Simulation summary

Task: estimate the PBEsol result for the (10-11) facet of hexagonal Cd<sub>2</sub>Th [P6/mmm, hexagonal] (13.3 Å thin film).
Answer: work function 3.7 eV

Q: What does OFR2 give for tetragonal AlAu<sub>2</sub>Ti [P4/mmm, tetragonal]?
A: The calculated band gap is 0.0 eV.

Task: estimate the rVV10 result for a sheet of InGeS3 [P-31m] (4 layers).
Answer: ionization potential 6.3 eV

Task: estimate the PBEsol result for rhombohedral ordered Mg<sub>0.5</sub>Cd<sub>0.5</sub>Se<sub>0.5</sub>Te<sub>0.5</sub> [R3m, rhombohedral].
Answer: volume 30 Å³ per atom

Q: What does r2SCAN+rVV10 give for trigonal ordered La<sub>3</sub>MnIn<sub>0.5</sub>Ga<sub>0.5</sub>S<sub>7</sub> [P3, trigonal] (remark: not the ground state; doubtful)?
A: The mean electron effective mass is 1.70 electron masses.

Q: What does rVV10 give for an isolated sheet of rhombohedral LaH<sub>2</sub>Cl [R-3m, rhombohedral] (2-layer stack)?
A: The ionization potential is 6.4 eV.

Q: What does PBEsol give for the (100) facet of tetragonal IrRuSrSi<sub>2</sub> [I-4m2, tetragonal] (12.5 Å thin film)?
A: The surface energy is 2.0 J/m².

Q: What does HSE06 give for a Si-for-Se substitution in rock salt tin(II) selenide (1 out of 16) (remark: doubtful: it includes the strain energy of another functional's geometry)?
A: The substitution energy is 2.4 eV.

Task: estimate the PET-OMat-S+D3(BJ) (machine-learned potential) result for a neutral Sr monovacancy (site 1 of 2) in tetragonal AuSr<sub>8</sub>P<sub>5</sub> [I-4, tetragonal] (28-atom cell, chemical potentials of the pure elements).
Answer: formation energy 3.9 eV

Q: What does MACE-MPA-0 (machine-learned potential) give for a neutral N monovacancy (5-fold site) in cubic Zr<sub>6</sub>ScN<sub>8</sub> [Fm-3m, cubic] (30-atom cell, chemical potentials of the pure elements)?
A: The formation energy is 3.5 eV.

Q: What does PBEsol give for a (101) slab of Fe<sub>8</sub>N (ca. 8 Å thick, outermost iron exchanged for cobalt)?
A: The mean distance to the nearest neighbour is 1.988 Å, the height between the outermost atoms is 6.421 Å and the distance from a replaced site to the nearest atom of the rest of the film is 1.779 Å.

Task: estimate the PBEsol result for orthorhombic InCeLaGe<sub>2</sub> [Cmmm, orthorhombic].
Answer: volume 24 Å³ per atom

Q: What does r2SCAN+D3(BJ)-ATM give for LuYO4 [Cm]?
A: The formation energy is -3.3 eV per atom.

Task: estimate the HSE06 result for monoclinic Ga<sub>4</sub>InNAs<sub>4</sub> [Cm, monoclinic].
Answer: calculated band gap 0.2 eV

Q: What does LDA give for a Zr-for-Hf substitution in tetragonal Pd<sub>4</sub>HfCa<sub>3</sub> [P4/mmm, tetragonal] (1 out of 4) (remark: doubtful)?
A: The density of states within about 0.4 eV of the Fermi level is 0.514 states/eV per atom.

Q: What does HSE06 give for orthorhombic Mo<sub>2</sub>BaF<sub>8</sub> [Immm, orthorhombic] (remark: not the ground state)?
A: The calculated widest gap near the Fermi level is 3.469 eV, the calculated gap between filled and empty levels is 3.469 eV and the largest spin moment on one atom is 1.936 μB.